Calculated properties

Calculations on MgSc2O (R-3m, rhombohedral) with SevenNet-l3i5 (machine-learned potential) yield a bulk modulus B0 of 115 GPa. Calculations on Pt5CuSi (P4/mmm, tetragonal) with r²SCAN yield a bulk modulus B0 of 231 GPa. With Stillinger-Weber (force field), we obtain for Cd3STe2 (Imm2, orthorhombic) a bulk modulus B0 of 47 GPa. Calculations on CdGe2 (R-3m) with r²SCAN yield a bulk modulus B0 of 55 GPa. Calculations on LaRuMnSi2 (F222, orthorhombic) with MACE-MPA-0 (machine-learned potential) yield a bulk modulus B0 of 105 GPa. With HSE06, we obtain for SrCa3Au4 (P3m1) a bulk modulus B0 of 27 GPa. Calculations on Ru3PtNiAl5 (P4mm, tetragonal) with SevenNet-l3i5 (machine-learned potential) yield a bulk modulus B0 of 182 GPa. Calculations on Co4PtRh3 (R3m, rhombohedral) with MACE-MPA-0 (machine-learned potential) yield a bulk modulus B0 of 230 GPa.